First-principles data

An In atom (with a share of the trapped electrons; neighbours O at 2.10, 2.15, 2.18, 2.47 and 2.50 Å; nearest metal Zn at 2.94 Å; 4.96 Å from the defect) at interstitial H (charge -1; as a hydroxyl; nearest metals Zn at 2.5 Å, Ga at 2.6 Å, In at 2.7 Å, Zn at 2.8 Å and Ga at 3.0 Å) in InGaZnO$_{4}$ in a low-density amorphous state at 5.53 g/cm³ was studied in HSE06 ΔSCF on r2SCAN geometries (remark: not checked against measurements; a learned potential made the glass; the structure isn't a minimum in HSE06; metals trap two of the electrons, and in HSE06 such forms are almost never as stable as charge +1; includes a lasting rearrangement of the glass; without the cell's charged background, about 0.2 eV higher per unit of positive charge), where its In 3d core-level shift (CLS) from the mean In binding energy in the pristine film equals -0.08 eV.